Computed values

With WC, we obtain for IrRuO₄ (space group Cmmm) (1 + 1 superlattice) a density of states N(E) averaged over approximately E_F ± 0.4 eV of 0.509 states/eV per atom. Calculations on TaVCu₆Zn₄ (space group I4/mmm) (at 10 GPa) with PBEsol yield a density of states N(E) averaged over approximately E_F ± 0.4 eV of 0.465 states/eV per atom.